formula	space group	theory	result
MnGaSe3	Pnma	r²SCAN	average QTAIM atomic volume of Mn 11.5 Å³; average QTAIM atomic volume of Ga 14.5 Å³; average QTAIM atomic volume of Se 31.9 Å³
Pd5Zn4Al	P4/mmm	r²SCAN	bulk modulus 161 GPa